{"formula": "am-InGaZnO4", "case": "O atom (bonded to 1 Ga and 3 Zn; 3.72 Å from the defect) at interstitial H (charge -1; as a hydroxyl; nearest metals Zn at 2.6 Å, Ga at 2.7 Å, In at 2.7 Å, Zn at 2.8 Å and Ga at 2.8 Å)", "xc": "HSE06 on r2SCAN geometries", "remark": "such values missed their lab check; a learned potential made the glass; metals trap two of the electrons, and in HSE06 such forms are almost never as stable as charge +1", "nuclear quadrupole coupling constant C_Q of ¹⁷O [MHz]": -3.46}